Calculated properties

- Pt12Cr3V (space group Im-3m): DFT (LDA) isotropic aggregate V_S 2.623 km/s, Debye temperature from elastic wave velocities 361.3 K
- Hf4TeSe3 (space group C2): PET-OMat-S (machine-learned potential) isotropic aggregate V_S 2.516 km/s, Debye temperature from elastic wave velocities 304.1 K